## clean Cu₂O(111) surface, surface O atom (bonded to Cu, and to C and Zn of the adsorbate; 1.1 Å above the adsorbate-free surface's top heavy atom) beside reacted ZnEt2 (split into C2H5Zn (on Cu and O) and C2H5O (with O from the slab, with no bond to the surface)), 0.81 nm⁻² coverage
r2SCAN+rVV10 results
remark: another termination may be more stable; the surface is metastable, as it has a lower form; includes a rearrangement of the slab; other products may be lower
length of the O–Cu bond: 1.85 Å
O–C bond length to the adsorbate: 1.44 Å
O–Zn bond length to the adsorbate: 1.92 Å